Formula	Space group	System	Functional	Remark	Result
monoclinic gallium oxide	-	O-site S adjacent to a Ga vacancy (S_O–V_Ga), Ga site with 4 O at avg. 1.84 Å and O site with 4 Ga at avg. 2.01 Å, spin moment 1 μB for charge +2 and 0 μB for charge +1, metastable state at charges +2 and +1	DFT (r2SCAN)	it has rearranged away from the named sites; one charge is never the lowest (negative U); the same atoms are lower as another defect	mass-weighted displacement ΔQ between the charge states (+2/+1) 2.56 amu^½ Å; largest displacement of an atom between the charge states (+2/+1) 0.16 Å
gaseous WF5(OEt)	-	name: ethoxopentafluorotungsten	binary-encounter-Bethe (BEB) theory on G0W0 levels//ωB97X-D3(BJ)	not checked against measurements	electron-impact ionization rate coefficient (Maxwellian electrons, kT = 2 eV) 7e-17 m³/s; electron-impact ionization rate coefficient (Maxwellian electrons, kT = 3 eV) 1e-15 m³/s; electron-impact ionization rate coefficient (Maxwellian electrons, kT = 5 eV) 1.1e-14 m³/s; electron-impact ionization rate coefficient (Maxwellian electrons, kT = 10 eV) 7.8e-14 m³/s
GaAlSb2	P-4m2	Sn on Al's site, an ordered alloy, with the pure elements as reservoirs	r²SCAN+rVV10 with HSE06 band edges	not checked against measurements	formation energy with Fermi level in mid gap 0.72 eV; most stable charge with Fermi level in mid gap 1 e
chlorinated monoclinic HfO2(-111), with 2.3 terminal Cl and 6.9 bridging Cl per nm²	-	recoil ejection of Cl from the surface, kick along the outward normal to the Cl atom, which has 3 Cl-Hf bonds to the surface and lies 0.47 Å below the highest atom, 1.31 nm² cell at 0 K	r²SCAN+rVV10 on r²SCAN geometries	not checked against measurements	frozen-atom removal energy (to take neutral Cl far away with every atom frozen) 5.24 eV
NaCl	Fm-3m	in tension along [110], other stresses relaxed	DFT (r2SCAN)	past the first instability in r2SCAN	volume change (at 28.7% tensile strain) 18.0 %; volume change (at 30% tensile strain) 19.0 %; volume change (at 32.5% tensile strain) 21.2 %; volume change (at 35% tensile strain) 23.6 %; volume change (at 37.5% tensile strain) 26.0 %
amorphous oxide with a metal composition of In:Ga:Zn = 1:1:4	-	Zn atom (with a share of the trapped electrons; neighbours O at 2.03, 2.06 and 2.06 Å; nearest metal Zn at 2.45 Å; 2.31 Å from the defect) at interstitial H (charge -1; as a hydroxyl; nearest metals Zn at 2.3 Å, Zn at 2.5 Å, Zn at 2.5 Å, Zn at 2.6 Å and Zn at 2.9 Å)	LAK on r²SCAN geometries	such values missed their lab check; a learned potential made the glass; metals trap two of the electrons, and in HSE06 such forms are almost never as stable as charge +1; includes a lasting rearrangement of the glass	quadrupole coupling C_Q of ⁶⁷Zn -14.1 MHz; field-gradient asymmetry η 0.25
elementary step MoF5* → MoF4* + F* on the F-precovered (14.8 per nm²) Si-terminated Mo3Si(110) surface	-	supercell area of 1.35 nm²	rev-vdW-DF2	this method missed its lab check on clean surfaces' barriers; the surface itself rearranges; an adsorbed state may be short-lived; the layer has a lower arrangement that the search missed; the layer rearranges into a higher form than its reference, and a lower one may exist; may include a further rebuilding of the surface; only an estimate, as no saddle converged	activation barrier from the adsorbed reactant 1.64 eV
strontium and niobium co-doped ZrO2, monoclinic P21/c polymorph, 3.12% and 6.25% of cation sites respectively	-	zero stress, one Zr29Nb2SrO64 special quasirandom structure (SQS)	r²SCAN+rVV10	-	mean static permittivity (at fixed strain) 21.0; lowest principal static permittivity (at fixed strain) 16.7; middle principal static permittivity (at fixed strain) 22.3; highest principal static permittivity (at fixed strain) 24.0
uncovered rutile TiO2(110) slab	-	band of the Mo-O stretch of O bonded to Mo and Ti (mixed with the symmetric Mo-O stretch of O bonded to Mo and two Ti; one mode per cell) at the reacting site after the step MoO2Cl2 → MoO2Cl* + Cl*, 1.1 nm² surface cell	DFT-PBEsol	the product may have lower forms	mean length of the stretching bonds 1.824 Å
hexagonal La2O3	P-3m1	Ge on La's site next to Y on La's site, charge 0, spin 1/2, about Cs symmetry, nucleus: La with 7 O at 2.34 to 2.70 Å, 3.45 Å from the atom with the most spin, mean of 2 alike	hybrid DFT (HSE06)	this charge is never the stable one; the isotropic part lacks core polarization	isotropic ¹³⁹La hyperfine coupling a 16.3 MHz; axial ¹³⁹La hyperfine coupling b (A∥ = a + 2b) 0.73 MHz
monoclinic zirconia	-	O-site N (N_O), O site type: 3 × Zr at mean 2.09 Å, spin polarization 1 μB at q = 0 and 0 μB at q = -1, metastable minimum used for q = -1	DFT (r2SCAN)	one charge is never the lowest (negative U); such energies were too low in their lab check	vertical emission energy if radiative (electron capture at charge 0) 1.76 eV; vertical photoionization energy (electron release from charge -1) 3.82 eV
reaction Ru(chd)(CO)3* → Ru(cyclo[CH2CHCHCHCHCH])(CO)3* + H* on Al/Ru-terminated RuAl(110)	-	chd: 1,3-cyclohexadiene	r²SCAN+rVV10//rev-vdW-DF2	the same calculation in rev-vdW-DF2 missed its lab check; the barrier may be far too high, as the path may not begin at the reactant's lowest pose; the slab's lower magnetic state isn't used	activation barrier from the adsorbed reactant 1.99 eV; energy of the transition state relative to the gas-phase reactant -2.36 eV
the reaction NH2* → NH* + H* on Al/Cu-terminated η2-CuAl(001) (axes b < c < a)	-	-	harmonic transition-state theory on RPBE//rev-vdW-DF2	-	log10 of the forward rate constant in s⁻¹ (200 °C) -1.7; log10 of the forward rate constant in s⁻¹ (300 °C) 1.0; log10 of the forward rate constant in s⁻¹ (400 °C) 2.8; log10 of the backward rate constant in s⁻¹ (300 °C, per site at unit coverages) 5.8
β-silicon nitride	-	Si-site Ag (Ag_Si), charge -2, spin 1/2, about Cs symmetry, nucleus: Si with 4 N at 1.66 to 1.75 Å, 3.13 Å from the atom with the most spin	r²SCAN on HSE06 geometries	the isotropic part lacks core polarization	isotropic ²⁹Si hyperfine coupling a 13.8 MHz; axial ²⁹Si hyperfine coupling b (A∥ = a + 2b) -1.33 MHz
low quartz (silica)	-	Si-site Al adjacent to Si-site Sn (Al_Si–Sn_Si), charge 0, spin 1/2, about C1 symmetry, nucleus: Al with 4 O at 1.69 to 1.82 Å, part of the defect, 1.82 Å from the atom with the most spin	hybrid DFT (HSE06)	HSE06, which gave the structure, may spread the hole too far; the isotropic part lacks core polarization	isotropic ²⁷Al hyperfine coupling a -26.1 MHz; axial ²⁷Al hyperfine coupling b (A∥ = a + 2b) 0.79 MHz
amorphous oxide with a metal composition of In:Ga:Zn = 2:3:1	-	Zn atom (bonded to 4 O; to 5 O without the defect; 3.56 Å from the defect) at interstitial H (charge -1; as H on metal; nearest metals Zn at 1.6 Å, Ga at 1.7 Å, Ga at 3.2 Å, Ga at 3.5 Å and Zn at 3.6 Å)	DFT (r2SCAN)	not checked against measurements; a learned potential made the glass; usually not the lowest form at this charge; without the cell's charged background, about 0.2 eV higher per unit of positive charge; with the core hole its sign may differ	initial-state Zn 1s binding-energy shift (relative to its element's mean in the defect-free film) 0.30 eV; initial-state Zn 1s binding-energy shift (relative to the same atom without the defect) 0.09 eV